First-principles data

r²SCAN predicts that an interstitial molybdenum atom (Mo_i) in o-hafnium oxide [Pca21] (at the global minimum of its migration energy profile) (remark: a rival form or path lies close; not checked against measurements) has a lowest principal value of the elastic dipole (positive if it expands the crystal) (charge +2, Fermi level at the valence band top) of 15.4 eV, a middle principal value of the elastic dipole (positive if it expands the crystal) (charge +2, Fermi level at the valence band top) of 22.5 eV and a highest principal value of the elastic dipole (positive if it expands the crystal) (charge +2, Fermi level at the valence band top) of 27.1 eV.